SbBO<sub>4</sub> in I4<sub>1</sub>/amd was studied in r²SCAN, where its density equals 6.06 g/cm³, its energy above competing phases equals 91 meV/atom and its cohesive energy equals 5.14 eV/atom. Within r²SCAN, Li<sub>2</sub>Ru<sub>6</sub>Ag<sub>5</sub>Ge<sub>2</sub>Si<sub>3</sub> in P4/mmm is found to have a formation energy of -0.26 eV per atom. Within HSE06, AcZnAsO in R-3m is found to have a volume of 20.9 Å³ per atom. Mg3H4O in R-3m was studied in r²SCAN+rVV10, where its density equals 1.86 g/cm³, its energy above competing phases equals 59 meV/atom and its cohesive energy equals 3.11 eV/atom. K<sub>2</sub>PdS<sub>2</sub> (potassium palladium sulfide) in Immm was studied in PBEsol, where its net magnetic moment equals 0.00 μB per atom. Within r²SCAN, the (130) surface of Li<sub>3</sub>Zr<sub>3</sub>Se<sub>4</sub>S<sub>2</sub> in Fddd is found to have a work function of 3.58 eV. Within r²SCAN with the coupling to phonons, PaZr<sub>5</sub>N<sub>6</sub> (protactinium zirconium nitride) in C2/m is found to have a Sommerfeld coefficient γ in r2SCAN of 19.34 mJ/(mol K²). Within r²SCANh, MgW<sub>2</sub>O<sub>7</sub> (magnesium tungsten oxide) in P2<sub>1</sub>/m is found to have a formation energy of -2.39 eV per atom. chalcopyrite CuInS2 in I-42d (temperature: 300) was studied in Boltzmann equation in PET-MAD, on a structure that the potential relaxed and DFT didn't, where its mean lattice thermal conductivity at 300 K by the Boltzmann equation in a learned potential equals 6.65 W/(m K), its lattice thermal conductivity in its best direction at 300 K by the Boltzmann equation in a learned potential equals 6.83 W/(m K), its lattice thermal conductivity in its worst direction at 300 K by the Boltzmann equation in a learned potential equals 6.56 W/(m K), its ratio of the best direction's lattice thermal conductivity to the worst's at 300 K by the Boltzmann equation in a learned potential equals 1.04, its mean lattice thermal conductivity with one isotope of each element at 300 K by the Boltzmann equation in a learned potential equals 6.67 W/(m K) and its mean width of the phonons, as a share of their frequency, at 300 K by the Boltzmann equation in a learned potential equals 2.44 %. When it is measured, the thermal conductivity is 0.037 W/(cm K) (chalcopyrite). Within r²SCAN, the (01-11) surface of KBa3Mn6Ga2As8 in P-3m1 is found to have an ionization potential of 3.26 eV. Ti<sub>4</sub>In<sub>2</sub>CN in P-3m1 was studied in PBEsol, where its volume equals 14.4 Å³ per atom. Within r²SCAN, ReGe<sub>2</sub> (rhenium germanide) in C2/m is found to have a formation energy of 0.03 eV per atom. Measurements on ReGe2 (phase not stated) find a formation enthalpy of -8.37 kJ/mol (vapor-tension measurements). Within r²SCAN, the (001) surface of Ta7Mo2Ga3 in P42/mmc is found to have a work function of 4.00 eV. Within r²SCAN, the (001) surface of Be<sub>2</sub>Mn<sub>2</sub>Al<sub>3</sub>Rh<sub>5</sub>Se<sub>16</sub> in P2/m is found to have a surface energy of 0.64 J/m². The (010) surface of CsPbF3 in Ima2 was studied in r²SCAN+rVV10, where its ionization potential equals 6.68 eV. Within G0W0@r²SCAN (with r²SCAN's spin-orbit coupling added), PtGeS in P2<sub>1</sub>3 is found to have a computed least direct gap by G0W0 with spin-orbit coupling of 1.83 eV and a computed excess of the least direct gap over the band gap by G0W0 with spin-orbit coupling of 0.30 eV.